First-principles data

compound	symmetry	case	method	remark	result
reactant complex of the gas-phase abstraction Cu(iPr-amd) + NH2 → Cu(CH3CH(CH3)NC(CH3)NC(CH3)CH3) + NH3	-	doublet; iPr-amd: N,N'-diisopropylacetamidinate	PBE0-D3(BJ)//ωB97X-D3(BJ)	not checked against measurements	enthalpy relative to the separated reactants at 298 K -210.0 kJ/mol
Ti substituting for Si at the Σ5 (210)[001] symmetric tilt grain boundary in fluorite NiSi₂	-	1.30 nm² per solute atom	DFT (r2SCAN)	not checked against measurements; the fracture surfaces are metastable; the cut leaves faces that lie above the crystal's plain ones	Rice-Wang change in work of separation per solute atom, solute left in its as-cleaved position (negative if embrittling) 1.27 eV; Δ(2γ_int), solute left at its as-cleaved site 0.16 J m-2; solute segregation energy to the free surface of NiSi₂, substitutional bulk reference, no migration to another surface site after cleavage (negative favours segregation) 0.55 eV
O-precovered Ru(0001) (13.8 O per nm²) with adsorbed NH₃	-	A = 1.02 nm²	rev-vdW-DF2	-	d_min(N–Ru), adsorbate N to surface Ru 2.21 Å; d_max(N-H) within the adsorbate 1.03 Å
Al(dmap)I adsorbed on Al/Cu-terminated η2-CuAl(001) (axes b < c < a)	-	dmap: 1-dimethylamino-2-propoxide	rev-vdW-DF2	-	aluminum–nitrogen bond length in the adsorbate 2.09 Å; d_max(C-N) within the adsorbate 1.49 Å; aluminum–iodine bond length in the adsorbate 2.67 Å
CoCl₂(10-14) with one added CoCl₂ unit	-	reaction Co* + 2 Cl* + 2 CH3CN(g) → CoCl2(CH3CN)2(g) at the added Co atom (originally bonded to 4 Cl), cell area 1.49 nm²	HSE06-D3(BJ)//r2SCAN+rVV10	not checked against measurements	ΔE_rxn per atom removed (overall reaction) -0.33 eV
InGaZnO₄ (amorphous, low density, 5.53 g/cm³)	-	O atom (of those within 4 Å) whose 1s level changes most at an O vacancy (charge 0)	HSE06 ΔSCF on r2SCAN geometries	not checked against measurements; a learned potential made the glass; some sites may ionize in a larger cell; some sites include a lasting rearrangement of the glass	mean O 1s core-level binding-energy shift over 32 sites (relative to the O mean in the defect-free film) -0.11 eV; Eb(O 1s, lowest of 32 sites) − Eb(O 1s, defect-free film mean) -1.20 eV; shift in O 1s core-electron binding energy (ΔCEBE) from the O average of the film without defects, maximum of 32 sites 1.27 eV; 1-standard-deviation spread of the O 1s XPS chemical shift over 32 sites 0.58 eV; chemical shift of the O 1s binding energy with respect to its average in the defect-free film, averaged over the 5 O atoms bound to 2 In and 1 Ga -0.19 eV
iridium oxide IrO₂	P4₂/mnm	Sn_O, chemical potentials bounded by the elemental phases or spontaneous vacancy formation, competing compounds not considered	RPBE on r2SCAN geometries	not checked against measurements	defect formation energy of dissolved Sn, Ir-rich chemical potentials, bulk Sn reference 4.82 eV; defect formation energy of dissolved Sn, O-rich chemical potentials, bulk Sn reference 5.73 eV
gaseous Rh(Me-amd)(cod)	-	name: (1,5-cyclooctadiene)(N,N'-dimethylacetamidinato)rhodium	G0W0@ωB97X-D3(BJ)//ωB97X-D3(BJ)	not checked against measurements	IE of occupied level 31, numbered from the top with degenerate levels merged 24.1 eV; IE of occupied level 32, numbered from the top with degenerate levels merged 25.6 eV; IE of occupied level 33, numbered from the top with degenerate levels merged 26.2 eV; IE of occupied level 34, numbered from the top with degenerate levels merged 28.7 eV
SiH3 adsorbed on Si-terminated MnP-type RhSi(011) (axes b < a < c) precovered with 8.8 CH3 per nm²	-	A = 1.58 nm²	rev-vdW-DF2	the layer has a lower arrangement that the search missed; the search may have missed a lower arrangement of the layer	net QTAIM charge on the adsorbate 0.29 e; change in work function due to adsorption -0.04 eV; highest harmonic vibrational frequency of the adsorbate 2144 cm^-1
rutile SnO2	P42/mnm	Ir on Sn's site, net spin 1 μB at charge +2 and 2 μB at charge +1	DD-r2SCAN + one-dimensional multiphonon theory with HSE06 coupling	depends on where the coupling is taken; such values missed their lab check badly, and real capture can be far faster	hole capture cross-section σp at 300 K via direct multiphonon emission, defect charge q = +1 before capture 9.9e-20 cm²
the reaction iPr-amd* → CH3CH(CH3)NC(CH2)NCH(CH3)CH3* + H* on Co/Si-terminated CoSi2(110)	-	iPr-amd: N,N'-diisopropylacetamidinate	r2SCAN+rVV10//rev-vdW-DF2	the same calculation in rev-vdW-DF2 missed its lab check	forward activation barrier from the adsorbed reactant 0.97 eV
α-Al₂O₃	R-3c	Re_Al, ground-state configuration in each charge state	DD-r2SCAN	the supercell may bias an open shell's anisotropy; not checked against measurements	dE_f/dε_∥ ((001) biaxial strain, tension positive, charge state +1, EF = E_VBM) -140 meV/%; strain derivative of the defect formation energy under uniaxial tension along [100], charge state +1, Fermi level at the VBM -50 meV/%
clean m-HfO₂(001)	-	surface Hf atom (bonded to 4 O, and to 2 F of the adsorbate; 0.8 Å below the adsorbate-free surface's top heavy atom) beside intact adsorbed SiF4, areal coverage of 0.95 per square nanometer	HSE06 ΔSCF on r2SCAN+rVV10 geometries	its lab check passed, but had no case like this; the surface is metastable, as it has a lower form; its calibration, in a metal, may not carry over; at best metastable, as a reacted form is lower; a bond of the surface opens; less sure for a transition metal in a compound	EB(Hf 4f7/2) (adsorbate-free surface E_vac = 0, calibrated to one experimental line) 22.55 eV
hydroxyl-terminated monoclinic ZrO₂(001) with 7.5 bridging OH/nm², loaded with 5.6 HF/nm²	-	cell area 1.07 nm²	r2SCAN+rVV10	a lower structure may exist; a rebuilt layer, which a real surface needn't reach	mean net atomic charge (Bader) of added H with 1 O neighbors 0.64 e; average H–O distance for added H with 1 bonded O neighbours 0.975 Å
AlSb	F-43m	recoiling Sb atom, bonded to 4 Al, 144-atom cell at 0 K, kicked along [-0.2 -1 -0.57], 29° from pointing at a bonded neighbour, on a line that passes 1.3 Å from the Al atom 2.3 Å ahead, one trajectory after a recoil of 17.2 eV	r2SCAN molecular dynamics	-	time at which the potential energy reaches its maximum 224.8 fs; distance between the recoiling atom and its original site at the time of maximum PE 3.48 Å; minimum Al–Al distance reached in the cell 2.55 Å; Al–Sb distance of closest approach in the simulation cell 2.10 Å; minimum Sb–Sb distance reached in the cell 2.34 Å
In-Zn-O in the amorphous phase (In:Zn at. ratio 1:2)	-	In atom (bonded to 6 O at 2.18 to 2.29 Å), defect-free, melt-quenched sample 6	r2SCAN with semicore states	such values missed their lab check, which had only other elements; a learned potential made the glass	¹¹⁵In quadrupolar coupling constant C_Q -174 MHz
the reactant complex of the gas-phase abstraction Sc(Me-amd)Cp2 + CH3 → Sc(CH3NC(CH3)NCH2)Cp2 + CH4	-	doublet; Me-amd: N,N'-dimethylacetamidinate	ωB97X-D3(BJ)	-	scissile C–H bond distance 1.11 Å; C-H Mayer bond order (bond broken by the reaction) 0.94; distance between the C and H atoms that become bonded in the reaction 3.45 Å; Mayer bond order for the carbon–hydrogen bond established in the course of the reaction 0.00
Ga on Hf's site near the interface of amorphous HfO2 on amorphous In3GaZn2O8	-	5.8 Å into the amorphous HfO2 from interface 2, at a site bonded to 6 O	TASK	one site in one model; shallow levels aren't counted	stable charge state q at EF = EV (amorphous In₃GaZn₂O₈) 1 e; stable charge state at the CBM of amorphous In₃GaZn₂O₈ -1 e
cobalt silicide CoSi	P2₁3	nitrogen trapped by the silicon vacancy	PBEsol on rescaled r2SCAN geometries	not checked against measurements	log10 of the vacancy concentration per host atom required to trap 50% of the N at 100 °C -27.5; log10 of the vacancy concentration per host atom required to trap 50% of the N at 400 °C -15.3; log10 of the vacancy concentration per host atom required to trap 50% of the N at 800 °C -9.7
Ti5Si3	P63/mcm	C on Si's site near Si on Ti's site, replacing one 4d Ti atom	DFT (PBEsol)	not checked against measurements; probably only metastable against splitting into two defects	formation energy relative to that of interstitial C next to a vacancy of Ti, vacancy on the 4d Ti site -0.98 eV
Si	Fd-3m	Si-site O impurity at the Frank partial bounding an extrinsic stacking fault, Burgers vector 1/3⟨111⟩, line along ⟨110⟩, fault plane (111), core structure: 5/7 ring, with every atom fourfold, one defect per 15.4 Å of line	HSE06 on r2SCAN geometries	the same calculation in r2SCAN missed its lab check	segregation energy to the dislocation for charge state 0, sign chosen so that positive means attraction 2.27 eV
Ga-Zn-O in the amorphous phase (Ga:Zn at. ratio 5:1)	-	Ga atom (bonded to 4 O at 1.84 to 1.87 Å), defect-free, melt-quenched sample 8	LAK on r2SCAN geometries	such values missed their lab check; a learned potential made the glass	quadrupole interaction constant C_Q of the ⁷¹Ga nucleus 16.2 MHz
In-Zn-O in the amorphous phase (In:Zn at. ratio 1:3)	-	O atom (neighbours Zn at 1.95 Å (which has 4 O), Zn at 2.01 Å (4 O), Zn at 2.02 Å (4 O), In at 2.28 Å (6 O)), pristine structure from quench run 5, 1 eV line broadening, absolute energy scale set by the measured peak of ZnO	r2SCAN with a full core hole	not checked against measurements; a learned potential made the glass	O K-edge XAS peak cross-section (1st of 3 peaks) 1.12 Mb; σ_peak (O K-edge, 2nd of 3 peaks) 0.66 Mb; oxygen K-edge X-ray absorption cross section at peak 3 of 3 0.40 Mb
clean W(110) surface	-	O atom (in C4H10AlO; bonded to C and Al, and to W of the surface) of the adsorbed product of the step AlMe2(OiPr) → AlMe(OiPr)* + Me*, areal coverage of 0.88 per square nanometer	r2SCAN ΔSCF on r2SCAN+rVV10 geometries	not checked against measurements; the product may have lower forms	core-level O 1s binding-energy shift (relative to O bonded to C and Al in gaseous AlMe2(OiPr), after adding the adsorbate-free surface's work function) -0.24 eV; initial-state part of the O 1s shift (relative to O bonded to C and Al in gaseous AlMe2(OiPr), after adding the adsorbate-free surface's work function) 2.61 eV; final-state (screening) part of the O 1s shift (relative to O bonded to C and Al in gaseous AlMe2(OiPr), after adding the adsorbate-free surface's work function) -2.85 eV